| crystal | symmetry | case | functional | remark | CBM effective mass [m_e] |
|---|---|---|---|---|---|
| CsGeBiBr₆ | P312 | - | r²SCAN | - | 0.71 |
| Sn2SeTe | Cm | -0.5% uniaxial strain along [100] | r²SCAN+rVV10 | - | 0.17 |
| Sc₃InN₄ | C2/c | - | PBEsol | - | 0.40 |
| ZrS2 | P63mc | -0.5% biaxial strain in the (0001) plane | r²SCAN+D3(BJ) | doubtful: the result may have an error that comes from the set-up or the analysis | 0.74 |
| SnPtS₄ | Imma | same cell size and shape as SnPtSe₄ | SG4 | - | 0.56 |
| PbAl₂ZrO₆ | Amm2 | - | PBEsol | - | 2.19 |
| Li2HCl | R-3m | +3% biaxial strain in the (0001) plane | WC | - | 0.48 |
| HgAl4Sb4Te | R3m | - | SCAN+rVV10 | - | 0.08 |
| cubic pyrochlore calcium pyrotantalate | - | uniaxial strain ∥ [110]: -0.5% | MVS | - | 0.72 |
| AlB₂N₃ | C2/m | pressure: 0.5 GPa | rev-vdW-DF2 | - | 0.64 |
| calcium dicarbide (CaC₂) | I4/mmm | +3% biaxial strain parallel to (001) | mBJ | - | 0.51 |
| NaScAg₂Cl₆ | R3 | pressure: 6 GPa | PBEsol | doubtful | 2.45 |
| PbBeSTe | I-4m2 | - | r²SCAN | doubtful | 0.32 |
| C₆H₁₂O₂ | P1̄ | - | BLYP+D3 | doubtful | 5.32 |
| Mg₈SSe₇ | P3m1 | -1.5% biaxial strain parallel to (0001) | PBEsol | - | 0.20 |
| C₆H₈N₈O₈ | C2/m | pressure: 4.5 GPa | HSE06+D3 | - | 1.24 |
| tetragonal SrHfO3 | I4/mcm | +0.75% uniaxial strain along [110] | HSE06 | - | 0.58 |
| BaSbAsO6 | P-31m | - | PBEsol | - | 0.56 |
| ScBr2I | C2/m | -2.4% biaxial strain in the (001) plane | r²SCAN+D3(BJ) | - | 1.15 |
| C14H8Se2 | P21/c | - | LDA | - | 2.17 |
| zirconium orthogermanate (ZrGeO₄) | I4₁/amd | - | PBEsol+U | - | 0.57 |
| C₁₀H₂I₂O₂S₂ | P2₁/c | pressure: 4.5 GPa | MS-PBEl | doubtful | 2.61 |
| Al₃PAs₂ | I4̄m2 | - | WC | doubtful | 0.31 |
| PbSnS₃ | Cmcm | - | r²SCAN | - | 0.64 |